Crystal; Symmetry; Theory; Remark; Result
cubic PbSn; #221; PW91; doubtful: it includes the strain energy of another functional's geometry; energy per atom referenced to the I-4m2 structure -25.27 meV atom⁻¹
cubic K4MgMn3F12; #229; PBE+U; -; a 8.417 Å